{"compound": "wurtzite AlN", "space_group": "P63mc", "system": "Sr on Al's site, charge +1, spin 1, about Cs symmetry, nucleus: Al with 4 N at 1.87 to 1.90 Å, 4.5 Å from the atom with the most spin, mean of 2 alike", "method": "PBEsol on HSE06 geometries", "remark": "the isotropic part lacks core polarization", "isotropic ²⁷Al HFCC [MHz]": 1.96, "²⁷Al dipolar hyperfine coupling b (A∥ = a_iso + 2b) [MHz]": 0.94}
{"compound": "α-Al2O3", "space_group": "R-3c", "system": "defect pair of Y on the Al site and a native O interstitial, charge -1, spin 1/2, about C1 symmetry, nucleus: Al with 6 O at 1.84 to 2.02 Å, 1.84 Å from the atom with the most spin", "method": "r2SCAN on HSE06 geometries", "remark": "this charge is never the stable one; the isotropic part lacks core polarization", "isotropic ²⁷Al HFCC [MHz]": -15.0, "²⁷Al dipolar hyperfine coupling b (A∥ = a_iso + 2b) [MHz]": 0.94}